Simulation summary

| Compound | Space group | Theory | Remark | Result | measured |
|---|---|---|---|---|---|
| trigonal tellurium | P3121, no. 152 | PET-MAD-S 1.6 (machine-learned potential) | doubtful: it relaxed to a cell whose proportions differ from the given one's by over 8% | polycrystalline shear modulus in the Voigt-Reuss-Hill approximation 8.04 GPa; Young's modulus (Voigt–Reuss–Hill average) 20.95 GPa; elastic modulus C11 22.50 GPa; elastic modulus C12 8.95 GPa; elastic modulus C13 17.64 GPa; elastic modulus C33 45.05 GPa | shear modulus 16.67 GPa (A8, approximate), Young's modulus 41 GPa, C11 32.7 GPa (trigonal, single crystal), C12 9 GPa (single crystal, 293 K, ultrasonic), C13 25 GPa (trigonal, adiabatic), C33 72.2 GPa (single crystal, 295 K, sound velocity) |
| GeTi2O6 | C2, no. 5 | MACE-MPA-0+D3(BJ) (machine-learned potential) | - | polycrystalline shear modulus in the Voigt-Reuss-Hill approximation 16.33 GPa; Young's modulus (Voigt–Reuss–Hill average) 35.30 GPa; Poisson's ratio from the Hill-averaged bulk and shear moduli 0.081; polycrystalline longitudinal elastic wave velocity vl 3.489 km/s; S-wave velocity of the polycrystalline material 2.356 km/s; Debye temperature ΘD from the average sound velocity 300.2 K | - |
| Li18Sn5Si3 | P3m1, no. 156 | PET-OMat-S (machine-learned potential) | - | polycrystalline shear modulus in the Voigt-Reuss-Hill approximation 21.34 GPa; Young's modulus (Voigt–Reuss–Hill average) 52.47 GPa; elastic modulus C11 61.46 GPa; elastic modulus C12 27.17 GPa; elastic modulus C13 3.88 GPa; elastic modulus C33 98.69 GPa | - |
| Mn2Co4HgGe | R-3m, no. 166 | SevenNet-l3i5 (machine-learned potential) | - | polycrystalline shear modulus in the Voigt-Reuss-Hill approximation 37.50 GPa; Young's modulus (Voigt–Reuss–Hill average) 105.5 GPa; elastic modulus C11 288.2 GPa; elastic modulus C12 172.3 GPa; elastic modulus C13 133.5 GPa; elastic modulus C33 258.7 GPa | - |
| Li2SnTeO6 | R3 | PBE | - | polycrystalline shear modulus in the Voigt-Reuss-Hill approximation 87.02 GPa; Young's modulus (Voigt–Reuss–Hill average) 211.9 GPa; elastic modulus C11 227.9 GPa; elastic modulus C12 53.74 GPa; elastic modulus C13 81.04 GPa | - |
| W2SeS6O3 | Cmmm, no. 65 | PET-OMat-S (machine-learned potential) | - | polycrystalline shear modulus in the Voigt-Reuss-Hill approximation 33.41 GPa; Young's modulus (Voigt–Reuss–Hill average) 85.11 GPa; Poisson's ratio from the Hill-averaged bulk and shear moduli 0.274; polycrystalline longitudinal elastic wave velocity vl 5.072 km/s; S-wave velocity of the polycrystalline material 2.832 km/s; Debye temperature ΘD from the average sound velocity 330.9 K | - |
| TiMo2SnTe8 | C2/m, no. 12 | SevenNet-0 (machine-learned potential) | - | polycrystalline shear modulus in the Voigt-Reuss-Hill approximation 5.30 GPa; Young's modulus (Voigt–Reuss–Hill average) 14.48 GPa | - |
| MnPtF6 | R-3, no. 148 | PBE | not the ground state | polycrystalline shear modulus in the Voigt-Reuss-Hill approximation 21.27 GPa; Young's modulus (Voigt–Reuss–Hill average) 49.06 GPa; elastic modulus C11 46.24 GPa; elastic modulus C12 -4.70 GPa; elastic modulus C13 23.20 GPa; elastic modulus C33 63.44 GPa | - |